Simulation summary

AuSCl5 [P21/c] | r2SCAN+rVV10 | energy above the hull (EAH) 0.0 meV/atom | cohesive energy of the solid 2.35 eV atom⁻¹ | crystal density 3.63 g/cm³ | formation enthalpy with spin-orbit coupling -0.434 eV atom⁻¹